With PBEsol, we obtain for the (100) surface of Nb2NiGe2 [C2/m] (4.3 Å film) (remark: doubtful) a density of states within about 0.2 eV of the Fermi level of 0.594 states/eV per atom.

Calculations on a (110) film of Hf3SiN (about 10 Å thick (on the ordered crystal's own axes)) with PBEsol yield a density of states within about 0.2 eV of the Fermi level of 0.702 states/eV per atom.